Simulation summary

We ran harmonic transition-state theory on optB88-vdW//rev-vdW-DF2 on the elementary step AlH(CH3)* → Al(CH3)* + H* at the Al/Ir-terminated (110) surface of IrAl (remark: the same calculation in rev-vdW-DF2 missed its lab check on barriers; a bond is so stretched that an adsorbate may be little more than its pieces) and found that its decadic logarithm of the forward rate coefficient in s⁻¹ at 200 °C is 11.7, its decadic logarithm of the forward rate coefficient in s⁻¹ at 300 °C is 12.0 and its decadic logarithm of the forward rate coefficient in s⁻¹ at 400 °C is 12.2.
When vacancy-compensated Ba-doped Pca2₁ ZrO2, Ba on 3.12% of cation sites and vacancies on 1.56% of O sites (film constrained in plane to the (001) net of the polar phase, biaxially strained by 0%, own lowest-energy orientation, alloy modeled by one Zr31BaO63 SQS) is calculated with HSE06 on r2SCAN+rVV10 geometries (remark: not checked against measurements), the ΔE vs. polar Pca21 film is 0.0 meV per formula unit.
We ran LAK + Boltzmann transport with a constant mean free path on CaPtGe2 (space group Immm) (r2SCAN structure, axes a < b < c) (remark: not checked against measurements) and found that its transverse orbital magnetoresistance Δρ/ρ at Bλ = 100 T nm (averaged over three axes) is 2.1 %, its transverse orbital magnetoresistance Δρ/ρ at Bλ = 1000 T nm (averaged over three axes) is 52 %, its orbital Δρ_∥/ρ_0 averaged over three axes at Bℓ = 100 T·nm is 1.2 % and its orbital Δρ_∥/ρ_0 averaged over three axes at Bℓ = 1000 T·nm is 26 %.
We ran r2SCAN on a Si dangling bond (backed by three Si, a centre of the Pb family) near the interface of SiO2 on Si0.75Ge0.25(110) strained to Si (0.9 Å into the Si0.75Ge0.25 from interface 1, total charge +1, reaction: Si-H + H in a bond of the channel → bare Si + H2) (remark: one path at one site in one model; the same calculation in HSE06 missed its lab check) and found that its E_a (forward) is 0.93 eV, its reverse barrier is 0.60 eV and its reaction energy, ΔE is 0.33 eV.
We ran r2SCAN on an O atom (bonded to 3 In and 1 Zn; 3.46 Å from the defect) at interstitial H (charge -1; as a hydroxyl; nearest metals Zn at 2.3 Å, Zn at 2.4 Å, Ga at 2.7 Å, Zn at 2.7 Å and Ga at 2.7 Å) in amorphous InGaZnO_x (In/Ga/Zn molar ratio 2/2/1) (remark: not checked against measurements; a learned potential made the glass; the structure isn't a minimum in HSE06; metals trap two of the electrons, and in HSE06 such forms are almost never as stable as charge +1; without the cell's charged background, about 0.2 eV higher per unit of positive charge; with the core hole its sign may differ) and found that its O 1s BE shift (initial state only) vs. mean O BE of the defect-free film is 0.51 eV and its initial-state chemical shift of the O 1s XPS binding energy from the same atom's defect-free value is 0.52 eV.
When one impact of a neutral 50 eV Ar atom on Si(100)-2×1 fully covered by Cl-Si-Si-Cl dimers (incident along the normal, aimed at a point 0.1 Å from the highest atom, which is Cl, on a line that passes 0.10 Å from Cl 1.9 Å above the top and 0.67 Å from Si at the top, slab at 0 K, depths below the host's highest atom, negative above it) is calculated with r2SCAN molecular dynamics (remark: one trajectory, not a mean), the depth of the impinging particle after 54.7 fs of simulation time is -3.02 Å, the depth of the impinging particle after 92.1 fs of simulation time is -3.31 Å, the depth of the impinging particle after 133.7 fs of simulation time is -3.69 Å, the depth of the impinging particle after 173.9 fs of simulation time is -4.13 Å and the depth of the impinging particle after 215.9 fs of simulation time is -4.62 Å.
We ran PBEsol ΔSCF on HSE06 geometries on an N atom (bonded to 4 Al at 1.90 to 1.92 Å; 3.3 Å into the Al0.25Ga0.75N from the interface at the N face (000-1) of Al0.25Ga0.75N) in a stack of SiO2 on the polar faces of Al0.25Ga0.75N (remark: atoms' shifts narrowly missed their lab check; one small model of the interface) and found that its E_B − ⟨E_B⟩ for N 1s (average taken inside the Al0.25Ga0.75N) is -0.03 eV, its nitrogen 1s binding energy shift excluding final-state effects, measured from the average line inside the Al0.25Ga0.75N is -0.46 eV and its final-state (relaxation) component of the N 1s chemical shift referenced to the mean peak position inside the Al0.25Ga0.75N is 0.43 eV.
When an unsupported (110) film with a thickness of 0.76 nm, made of Cu (space group Fm-3m, no. 225) (slab of 6 atomic layers, ordered Cl adlayer (5.5 atoms/nm²) on the top surface) is calculated with r2SCAN (remark: this method missed its lab check on elements' work functions), the WF (avg. of top and bottom faces) is 5.04 eV.
We ran r2SCAN on r2SCAN+rVV10 geometries on the reaction Si-N + H2 → Si-H + H-N of one molecule with one Si-N bond in amorphous hydrogenated silicon carbonitride (a-SiCN:H) containing 39 at.% hydrogen (Si36N22C28H54 model) (one representative 1.77 Å bond, attacked Si coordinated by 1 N and 3 C, leaving N by 3 Si at 113° and 119° to that bond) (remark: not checked against measurements; the glass is a bond-switching model) and found that its pre-reaction complex (PRC) formation energy from the free gas molecule and the empty glass host is -0.01 eV.
When a short-circuited thin-film capacitor of (001)-oriented P4mm KNbO3 contacted by the SrO planes of two SrRuO3(001) electrodes (17 cation planes thick, ending in NbO2, cubic perovskite SrRuO3 strained to fit the film, abrupt single-domain model, planes counted from the interface that the polarization points away from) is calculated with r2SCAN+rVV10 (remark: not checked against measurements), the LDOS at E_F (cation plane 7) is 0.013 per eV per cation, the LDOS at E_F (cation plane 8) is 0.00051 per eV per cation, the LDOS at E_F (cation plane 9) is 0.059 per eV per cation, the LDOS at E_F (cation plane 10) is 0.0017 per eV per cation, the LDOS at E_F (cation plane 11) is 0.18 per eV per cation and the LDOS at E_F (cation plane 12) is 0.0040 per eV per cation.
We ran ωB97M-V//r2SCAN+rVV10 on adsorption structure of AlCl3 on dehydrated a-SiO2 bearing 1.4 free OH nm⁻² and strained, surface-exposed silicon atoms (non-dissociative adsorption, θ = 0.69 nm⁻²) (remark: the same calculation in r2SCAN+rVV10 missed its lab check; one small patch, and a learned potential made the glass; the surface is metastable, as it has a lower form; at best metastable, as a reacted form is lower in r2SCAN+rVV10) and found that its adsorption energy referenced to half a gas-phase Al2Cl6 molecule is -0.93 eV.
We ran r2SCAN on amorphous In-Si oxide (In:Si = 14:1) (remark: a learned potential made the glass; not checked against measurements) and found that its mean indium–oxygen bond length is 2.189 Å, its mean silicon–oxygen bond length is 1.643 Å, its average coordination number around In atoms is 5.62, its average coordination number around Si atoms is 4.08 and its average coordination number around O atoms is 3.60.
When pinacolborane adsorbed on clean Mo(110) (1.12 nm² supercell, gas pressure 10 Pa) is calculated with transition-state theory on rev-vdW-DF2//r2SCAN+rVV10 (remark: this method missed its lab check on desorption), the common logarithm of the fraction of sites occupied by the intact molecule at equilibrium at 250 °C, disregarding reactions is 0.0.
When a vacant Si site near the boundary between Si4O5N2 and a Si(001) substrate (d = 8.9 Å into Si from interface 2, 4 bonded Si neighbours) is calculated with TASK (remark: one site in one model; a nearby site is lower; a lower state of another sort isn't counted; a broken-symmetry spin state; the same calculation in HSE06 missed its lab check), the (0/-1) charge transition level above the Si VBM is 0.53 eV.
We ran r2SCAN on a free-standing 1.7 nm thick (001) film of TiSi2 (space group Fddd) (with a the shortest axis and c the longest, 8 atomic layers, with 5.1 N atoms/nm² adsorbed in an ordered layer on the top face, 300 K, current along [100]) (remark: not checked against measurements; magnetic here, unlike the bulk, perhaps spuriously; functionals differ widely on its moments) and found that its ballistic conductance per unit width G/W is 10.0 G₀/nm, its specific ballistic conductance G_b/A is 0.454 ×10¹⁵ S/m², its ratio of ballistic conductance per cross-sectional area to that of the bulk is 0.679, its conductivity ratio σ/σ_bulk assuming equal, constant relaxation times is 0.472, its majority-spin fraction of the ballistic conductance is 53 % and its ballistic conductance normalised by that of the bare film for the same transport direction is 0.873.
When a Zn atom (bonded to 5 O; 3.90 Å from the defect) at interstitial H (charge -1; as H on metal; nearest metals Zn at 1.6 Å, Zn at 1.7 Å, In at 2.9 Å, In at 3.1 Å and Zn at 3.3 Å) in amorphous InGaZnO_x (In/Ga/Zn molar ratio 2/1/3) is calculated with r2SCAN (remark: not checked against measurements; a learned potential made the glass; usually not the lowest form at this charge; without the cell's charged background, about 0.2 eV higher per unit of positive charge; with the core hole its sign may differ), the Zn 1s BE shift (initial state only) vs. mean Zn BE of the defect-free film is -0.85 eV and the initial-state chemical shift of the Zn 1s XPS binding energy from the same atom's defect-free value is -0.02 eV.